{"compound": "YHfIr2", "space_group": "P4/mmm", "method": "revTPSS", "remark": "doubtful: it includes the strain energy of another functional's geometry", "formation enthalpy [eV per atom]": -0.84}